DFT-PBEsol gives a Zn2CdMg2Se5(1 0 0) slab (space group Imm2, orthorhombic) (4.1 Å thick) a calculated E_gap of 2.52 eV.
LDA (VWN) gives a ZnAuLa2Si2(11-20) slab (space group P-6m2, hexagonal) (10.6 Å thick) a DOS within ~0.2 eV of E_F of 0.725 states/eV per atom.
r2SCAN+SOC gives a neutral Ge-on-N antisite (site 2 of 2) in Zr8Ge2C3N3 (space group P-3m1, trigonal) (supercell of 48 atoms) a DOS within ~0.4 eV of E_F of 0.292 states/eV per atom.
DFT-HSE06 gives a GaNiFe2(1 0 0) slab (space group I4/mmm, tetragonal) (5.2 Å thick) a magnetic moment of 1.60 μB per atom.
DFT-r2SCAN gives FeScSi (space group P4/nmm, tetragonal) an enthalpy of formation of -0.55 eV atom⁻¹.
DFT-r2SCAN predicts that a Sn-for-In substitution (site 1 of 2) in In3NiSc4 (space group P4/mmm, tetragonal) (sublattice concentration 1/12) (remark: doubtful) has a total spin moment per cell of 4.506 μ_B.
DFT-PBEsol gives Pb3Se2Br2 (space group P-1) a cell volume per atom of 33.5 Å³ per atom.
rVV10 gives W6Se3S (space group Amm2, orthorhombic) a cell volume per atom of 18.3 Å³ per atom.
DFT-PBEsol predicts that In3Te2 (space group R-3m) (remark: without LO-TO splitting) has a highest-frequency Γ mode without LO–TO splitting of 118 cm⁻¹.
PET-OMat-S (machine-learned potential) gives a Ni2CoMo3Si3(0 1 0) slab (space group Imm2, orthorhombic) (8.1 Å thick) a surface energy of 1.73 J/m².
MS-PBEl predicts that an InZnHf2(1 1 0) slab (space group P4/mmm, tetragonal) (6.4 Å thick) has a DOS within ~0.2 eV of E_F of 1.016 states/eV per atom.
OFR2 gives Ta substituting for Hf (15-fold site) in Hf3AlN (space group Cmcm) (1 in 18) a DOS within ~0.4 eV of E_F of 0.477 states/eV per atom.
DFT-r2SCAN predicts that a ramsdellite TiO2(1 0 0) slab (space group Pnma, orthorhombic) (14.1 Å thick) has an EA of 5.20 eV. Measurements on TiO2 (phase not stated) find an electron affinity of 4.2 eV (approximate, solar cell photoanode).
HSEsol gives an InAsO4(1 1 0) slab (space group I4_1/amd, tetragonal) (9.7 Å thick) a calculated E_gap of 3.56 eV.
DFT-r2SCAN predicts that a Cl-for-Te substitution (site 5 of 7) in ZnCd5MgTe7 (space group R3m, rhombohedral) (sublattice concentration 1/21) has a unit-cell edge length a of 4.581 angstrom, a unit-cell parameter c of 78.65 angstrom, a mean dopant-site bond length (CN = 4) of 2.812 angstrom and a relative change in volume per atom of -0.121 %.
HSE12s gives a Ga3NiSr(1 0 0) slab (space group I4mm, tetragonal) (4.3 Å thick) a DOS within ~0.2 eV of E_F of 0.571 states/eV per atom.